Computed values

| compound | symmetry | system | functional | result |
|---|---|---|---|---|
| L10 CoPt | P4/mmm, no. 123 | - | PBE | softest optical mode frequency at q = 0 (negative if unstable) 150.4 cm^-1 |
| gray As | - | - | r²SCAN+rVV10 | softest optical mode frequency at q = 0 (negative if unstable) 195.2 cm^-1 |
| CoCu2Al intermetallic | Cmmm, no. 65 | - | SevenNet-l3i5 (machine-learned potential) | softest optical mode frequency at q = 0 (negative if unstable) 119.5 cm^-1 |
| gallium aluminum nitride Ga3AlN4 | P-43m, no. 215 | -0.5% uniaxial strain along [111] | PBEsol | softest optical mode frequency at q = 0 (negative if unstable) 189.1 cm^-1; average high-frequency dielectric constant 5.499; n_avg (long-wavelength limit, mean over directions) 2.345; n_e − n_o -0.008 |
| NbTaW2Mo4 intermetallic | R-3m, no. 166 | - | PET-OMat-S (machine-learned potential) | softest optical mode frequency at q = 0 (negative if unstable) 126.4 cm^-1 |
| 2H-GaP | - | +2.4% uniaxial strain along [11-20] | PBEsol | softest optical mode frequency at q = 0 (negative if unstable) 72.34 cm^-1 |
| B4 ZnO | - | - | revPBE+D3(BJ) | softest optical mode frequency at q = 0 (negative if unstable) 89.23 cm^-1 |
| magnesium cadmium sulfide MgCdS2 | R3m, no. 160 | - | WC | softest optical mode frequency at q = 0 (negative if unstable) 62.63 cm^-1 |